First-principles data

## anatase (TiO₂), Al_{Ti}, net spin 2 μB at charge +1 and 1 μB at charge 0
HISS results
remark: the same atoms are lower as another defect; the carrier changes its orbital on the way; such barriers missed their lab check, and real ones can be far lower
Eb (Marcus), electron capture, q = +1: 0.48 eV

## WC in P6̄m2, #187, Pᵢ, most stable site, P taken from P2 gas
r2SCAN+rVV10 on rescaled r2SCAN geometries results
remark: not checked against measurements; the small cell strains the interstitial, raising its energy
dissolution energy neglecting zero-point vibrations: 4.92 eV
solution energy E_sol with r²SCAN ZPE: 4.98 eV

## reactant complex (RC) of the oxidative addition RhCl(PF₃)(g) + SiHCl₃(g) → RhH(SiCl₃)Cl(PF₃)(g), triplet
ωB97X-D3(BJ) results
scissile Si–H bond distance: 1.46 angstrom
Si-H MBO (bond broken on reaction): 0.96
Rh–Si distance (bond formed in the reaction): 3.17 angstrom
Mayer bond order of the Rh–Si bond formed in the reaction: 0.04
Rh–H distance (bond formed in the reaction): 3.72 angstrom
Mayer bond order of the Rh–H bond formed in the reaction: 0.00

## hydroxylated monoclinic HfO₂ (001) facet with 7.6 μ-OH groups per nm², Cl atom (bonded to Hf, and to Hf of the surface; accepting an H bond from O) of intact adsorbed HfCl4, coverage 0.95 per nm²
PBEsol ΔSCF on r2SCAN+rVV10 geometries results
remark: its lab check passed, but had no case like this; partly dissociated, with a bond stretched by over 18%
EB(Cl 2p3/2) (adsorbate-free surface E_vac = 0, calibrated to one experimental line): 203.90 eV

## reaction WOCl4(g) + 2 Zn(C2H5)2(g) → W(s) + 2 ZnCl2(g) + 3/2 C2H4(g) + 2 C2H6(g) + CO(g) + H2(g)
optB88-vdW//rev-vdW-DF2 results
remark: this method missed its lab check, putting depositions too far uphill
reaction energy (electronic): 0.08 eV
Gibbs free energy of reaction at 200 °C and 1 bar partial pressure of each gas: -3.00 eV
Gibbs free energy of reaction at 300 °C and 1 bar partial pressure of each gas: -3.57 eV
Gibbs free energy of reaction at 400 °C and 1 bar partial pressure of each gas: -4.13 eV

## gaseous Si(tBu)F3, name: (tert-butyl)trifluorosilane
G0W0@ωB97X-D3(BJ)//ωB97X-D3(BJ) results
EB of occupied level 7 (numbered from the HOMO, degenerate levels grouped): 16.0 eV
EB of occupied level 8 (numbered from the HOMO, degenerate levels grouped): 16.5 eV
EB of occupied level 9 (numbered from the HOMO, degenerate levels grouped): 17.3 eV
EB of occupied level 10 (numbered from the HOMO, degenerate levels grouped): 18.0 eV
EB of occupied level 11 (numbered from the HOMO, degenerate levels grouped): 18.9 eV

## a free-standing (001) film of 6 cation layers cut from α-PbO2-type (Pbcn) GeO2, indexed on a 4.3 × 5.3 × 4.8 Å cell, 2×1 cell, with 2 HF taken up on each face per 46 Å² cell
r2SCAN+rVV10 results
remark: not checked against measurements
ECoN in cation layer 1 from the surface (mean of both sides): 5.2
ECoN in cation layer 2 from the surface (mean of both sides): 5.9
ECoN in cation layer 3 from the surface (mean of both sides): 6.0

## a Ga dangling bond (backed by two As and one O) near the interface of Al2O3 on cation-terminated In0.5Ga0.5As(001), 0.5 Å into the In0.5Ga0.5As from interface 2, the lower cation-terminated (001) face of In0.5Ga0.5As against Al2O3, total charge 0, reaction: among the atoms of Ga-H + H′2, a step that breaks In-H and H-H and forms Ga-H, In-O and H-H
r2SCAN + transition-state theory with a kT/h prefactor results
remark: one path at one site in one model; a more direct path may be much lower; not checked against measurements
log10 of the ZPE-corrected reverse rate constant in s⁻¹ at 125 °C: 4.4
log10 of the ZPE-corrected reverse rate constant in s⁻¹ at 400 °C: 8.1

## Si_2O≡Si dangling bond near the Si(001)/Al₂O₃ interface, 0.6 Å into the Si from interface 1, the upper (001) face of Si against Al2O3, total charge 0, reaction: among the atoms of Si-H + HCl, a step that breaks Si-H and O-H and forms Si-Cl, Al-O and H-H
r2SCAN+rVV10 results
remark: one path at one site in one model; a more direct path may be much lower; the products have a lower arrangement; not checked against measurements
back-reaction barrier, Eb,rev: 0.64 eV

## H interstitial near the interface between HfO₂/SiO₂ and Si₀.₇₅Ge₀.₂₅(001) strained to Si, 1.4 Å into the amorphous SiO2 from interface 1, the upper (001) face of Si0.75Ge0.25 against SiO2, bonded to 2 Si at charge +1, bonded to 1 Si at charge -1
hybrid DFT (HSE06) results
remark: one site in one model; shallow levels aren't counted; its rebonding leaves an atom further out short of a bond; its depth differs with its charge
thermodynamically stable charge state for EF at the Si₀.₇₅Ge₀.₂₅ valence band maximum: 1 e
thermodynamically stable charge state at EF = E_CBM in Si₀.₇₅Ge₀.₂₅: -1 e

## amorphous In-Ga-Zn oxide (In:Ga:Zn = 1:4:1), O atom (bonded to 1 In and 2 Ga; 2.68 Å from the defect) at an O vacancy (charge 0; the missing O was bonded to 3 Ga; nearest metals Ga at 1.5 Å, Ga at 1.6 Å, Ga at 2.6 Å, Ga at 3.5 Å and Zn at 3.5 Å)
DFT (r2SCAN) results
remark: not checked against measurements; a learned potential made the glass; with the core hole its sign may differ
initial-state chemical shift of the O 1s binding energy from its mean in the defect-free film: -0.06 eV
initial-state O 1s core-level binding energy shift relative to the same atom in the defect-free structure: -0.07 eV

## a shorted capacitor of wurtzite Al0.67Sc0.33N (0001) between W(110) electrodes, 8 cation planes thick, ordered alloy with zigzag chains of the rarer cation, bcc W strained to fit the film, abrupt single-domain model, with 2/3 N added for each outermost cation at its top interface
PBEsol with a finer k-mesh on r2SCAN+rVV10 geometries results
remark: not checked against measurements; an electrode reconstructed
Eup − E_down per unit area: -1.64 J/m²

## 4H-SiC, Mg_{Si}–Fᵢ complex, 4H polytype, charge 0, spin 1/2, on the quasi-cubic site of Si, about Cs symmetry, nucleus: C with 4 Si at 1.87 to 1.90 Å, 2.8 Å from the atom with the most spin, mean of 2 alike
hybrid DFT (HSE06) results
carbon-13 contact hyperfine coupling: 13.5 MHz
dipolar ¹³C hyperfine coupling constant T (A∥ = a_iso + 2T): 5.52 MHz
Voronoi spin population of the atom: 0.047 electrons
atomic s spin population ρs (PAW sphere): 0.003 electrons
p contribution to the site's PAW-sphere spin magnetisation: 0.029 electrons

## the gas-phase dissociative electron attachment e⁻ + TeCl(OSiMe3) → Te(OSiMe3)⁻ + Cl
CCSD(T)//ωB97X-D3(BJ) results
remark: not checked against measurements
0 K thermochemical threshold energy: 0.63 eV

## bixbyite In₂O₃ in Ia3̄, #206, Mg_{In}–N_{O} complex, charge +2, spin 1, on the In site with 6 O at a mean 2.19 Å, about C1 symmetry, nucleus: Mg with 5 O at 1.99 to 2.16 Å and 1 N at 2.33 Å, part of the defect, 2.33 Å from the atom with the most spin
hybrid DFT (HSE06) results
remark: the isotropic part lacks core polarization
smallest-magnitude principal value of the ²⁵Mg hyperfine tensor: 1.60 MHz
²⁵Mg principal hyperfine coupling constant of intermediate magnitude: 1.92 MHz
²⁵Mg HFC principal component Aii (largest in magnitude): 2.23 MHz

## non-crystalline SiO₂ carrying 4.1 OH per nm² of surface, O atom (in C2H5OSb; bonded to C and Sb) of the adsorbed product of the step O-H* + O-Sb(OEt)2* → (O)2Sb(OEt)* + EtOH (earlier: Sb(OEt)3 binds at O-H and loses OEt as EtOH), coverage 0.69 per nm²
HSE06 ΔSCF on r2SCAN+rVV10 geometries results
remark: its lab check passed, but had no case like this; one small patch, and a learned potential made the glass; the surface is metastable, as it has a lower form; the product may have lower forms; less sure, as electrons probably drifted into a level that the hole pulls down
EB(O 1s) (adsorbate-free surface E_vac = 0, calibrated to one experimental line): 537.01 eV
O 1s relative binding energy (substrate line set to zero): -1.16 eV